Simulation summary

aqueous [Ce(HO2)(OH)(H2O)5]⁺ ion, distorted dodecahedral, doublet, ligand bound by 1 O and 1 OH, protonated at coordinated O; ligand, in any protonation state: peroxide by ωB97M-V/SMD//B3LYP-D4 with no outer waters => Wiberg bond index between Ce and the ligand O atom 0.54, Wiberg bond order from Ce to the ligand's OH 0.23, WBI(Ce–OH) 0.85, Ce–O_w Wiberg bond index (min) 0.26, greatest Ce–O_w Wiberg index among the water ligands 0.28
aqueous [Ce(H3SiO4)(H2O)7]²⁺ ion, dodecahedral, doublet, ligand bound by 1 O, protonated at O ×3; ligand, in any protonation state: silicate by ωB97M-V/SMD//B3LYP-D4 with no outer waters => Wiberg bond index between Ce and the ligand O atom 0.67, Ce–O_w Wiberg bond index (min) 0.27, greatest Ce–O_w Wiberg index among the water ligands 0.30
aqueous [Ce(H3SiO4)(OH)(H2O)6]⁺, square antiprismatic, doublet, ligand bound by 1 O, protonated at O ×3; ligand, in any protonation state: silicate by ωB97M-V/SMD//B3LYP-D4 with no outer waters => Wiberg bond index between Ce and the ligand O atom 0.64, WBI(Ce–OH) 0.57, Ce–O_w Wiberg bond index (min) 0.23, greatest Ce–O_w Wiberg index among the water ligands 0.27